{"compound": "a-InGaZnO4 (cooling rate 3 K/ps)", "system": "O atom (neighbours In at 2.07 Å (which has 5 O), In at 2.11 Å (5 O), In at 2.15 Å (6 O); 2.51 Å from the defect) at an O vacancy holding one H (charge -1; as H on metal; the missing O was bonded to 1 In, 1 Ga and 2 Zn; nearest metals Ga at 1.7 Å, Zn at 1.9 Å, In at 2.4 Å, Zn at 2.5 Å and Ga at 3.5 Å)", "method": "HSE06 on r²SCAN geometries", "remark": "such values missed their lab check; a learned potential made the glass; it may ionize in a larger cell; metals trap two of the electrons, and in HSE06 such forms are almost never as stable as charge +1", "¹⁷O NMR quadrupolar coupling parameter C_Q [MHz]": 6.46, "quadrupolar asymmetry parameter ηQ": 0.19}